First-principles data

rev-vdW-DF2//r2SCAN+rVV10 gives the reaction HfH3* + F* + SiH4(g) → HfH4* + SiH3F(g) at a top Hf atom (originally bonded to 6 F) on HfF$_{4}$($\bar{1}$11) surface (1.78 nm² cell) (remark: not checked against measurements) a reaction energy of the ligand's uptake of 1.04 eV.

LC-ωPBE-D3(BJ)/SMD//B3LYP-D4 gives the aqueous reaction H3PO4 + H8O7Si5 (SMILES O[Si]12O[SiH2]O[SiH](O[SiH2]O1)O[SiH2]O2) → H2O + H9O10PSi5 (SMILES O=P(O)(O)O[Si]12O[SiH2]O[SiH](O[SiH2]O1)O[SiH2]O2) (undissociated molecules at 1 mol/L in pure water, no explicit solvent) (remark: checked against only a few measurements) a Gibbs energy of reaction at 25 °C of 12.6 kJ/mol.

HSE06 on r2SCAN geometries predicts that c-Si (Fd-3m) at a substitutional Pb doping level of 3.9×10²⁰ cm⁻³ (atomic fraction 0.781%) (periodic array of neutral dopants, at the undoped r2SCAN lattice, no spin-orbit coupling) (remark: not checked against measurements) has a dopant scattering potential for electrons (rms matrix element times cell volume, between states 0.58 Å⁻¹ apart and 0.04 eV from the band edge) of 25 eV Å³.

PBE0-D4//rev-vdW-DF2 gives the sublimation 1/2 Al2(C12H26N2O2)2(Me)2(s) → AlC13H29N2O2(g) (C12H26N2O2 has SMILES CN(C)CCN(CC(C)(C)[O-])CC(C)(C)[O-]) (molecular crystal, space group P21/c, 2 formula units per primitive cell) (remark: the same calculation in rev-vdW-DF2 missed its lab check on differences between like compounds) a static sublimation energy (no vibrations) of 142.8 kJ/mol and a sublimation enthalpy at 298 K (estimated as the static energy minus 2RT) of 137.8 kJ/mol.

r2SCAN+rVV10 gives perovskite CaTiO3 with 2 Gd for Ca and 1 Ca vacancy in 8 formula units (lowest arrangement found, stress-free, space group Pm, pseudocubic axes a ≤ b ≤ c) (remark: not checked against measurements; the perovskite cell's tilts and polarity may come from its cation order; includes local shifts around the defects) a mean polar displacement of Ti along a of 0.000 Å, a mean polar displacement of Ti along b of 0.034 Å and a mean polar displacement of Ti along c of 0.088 Å.

r2SCAN predicts that ZrC (Fm$\bar{3}$m) (in tension along [110], other stresses relaxed) (remark: past the first instability in r2SCAN) has a volume change (at 30% tensile strain) of 19.5 %, a volume change (at 32.5% tensile strain) of 21.1 %, a volume change (at 35% tensile strain) of 22.3 % and a volume change (at 37.5% tensile strain) of 23.3 %.

DD-PBE0 on HSE06 geometries gives the silicon–magnesium complex (Si$_{Hf}$–Mg$_{Hf}$) in polar orthorhombic HfO$_{2}$ (Pca2$_{1}$) (charge -1, spin 1/2, about C1 symmetry) (remark: this charge is never the stable one; the electron may be partly the host's own) a net spin on all the Hf atoms of -0.01 electrons, a net spin on all the Mg atoms of 0.00 electrons, a net spin on all the O atoms of 1.02 electrons and a net spin on all the Si atoms of -0.01 electrons.

HSE06 on r2SCAN geometries gives a Ga atom (bonded to 5 O; 2.96 Å from the defect) at interstitial H (charge -1; as H on metal; nearest metals Ga at 1.6 Å, Ga at 2.8 Å, Ga at 2.9 Å, Ga at 3.0 Å and Ga at 3.2 Å) in amorphous Ga2O3 (remark: such values missed their lab check; a learned potential made the glass; usually not the lowest form at this charge) a quadrupole coupling C_Q of ⁷¹Ga of -15.2 MHz.

r2SCAN predicts that an O atom (bonded to 1 In and 3 Zn; 2.17 Å from the defect) at an O vacancy holding two H (charge +2; as one H on metal and a hydroxyl; the missing O was bonded to 1 In and 3 Zn; nearest metals In at 1.9 Å, Zn at 2.2 Å, Zn at 2.2 Å, Zn at 2.3 Å and In at 3.3 Å) in amorphous In-Zn oxide (In:Zn = 1:3) (remark: not checked against measurements; a learned potential made the glass; without the cell's charged background, about 0.2 eV higher per unit of positive charge; with the core hole its sign may differ) has an initial-state O 1s binding-energy shift (relative to its element's mean in the defect-free film) of -0.04 eV and an initial-state O 1s binding-energy shift (relative to the same atom without the defect) of 0.54 eV.

rev-vdW-DF2 predicts that the band of the bend of OH bonded to Ga and In (the 2nd highest in wavenumber of 3 such; one mode per cell) at the reacting site before the step O-H* + AlMe3 → O-AlMe2* + CH4 on amorphous InGaZnO4 with 6.9 OH per nm² (1.2 nm² cell) (remark: not checked against measurements; one small patch, and a learned potential made the glass) has an infrared intensity (per cell, field normal to the surface) of 8.4 km/mol.

r2SCAN predicts that NbN (Fm$\bar{3}$m) (in biaxial tension in (111), equal strains in the plane, free along its normal) (remark: in r2SCAN the structure is unstable, or nearly so, even before it's strained) has a strain energy (at 0.8% biaxial strain) of 1.3 meV/atom, a strain energy (at 2% biaxial strain) of 8.8 meV/atom, a strain energy (at 4% biaxial strain) of 38.3 meV/atom, a strain energy (at 6% biaxial strain) of 87.9 meV/atom, a strain energy (at 8% biaxial strain) of 154.5 meV/atom and a strain energy (at 10% biaxial strain) of 235.0 meV/atom.

r2SCAN with semicore states predicts that an In atom (bonded to 5 O at 2.02 to 2.24 Å) in amorphous indium gallium oxide with an atomic In:Ga ratio of 3:1 (defect-free, quenched sample 6) (remark: such values missed their lab check, which had only other elements; a learned potential made the glass) has a quadrupole coupling C_Q of ¹¹⁵In of 346 MHz.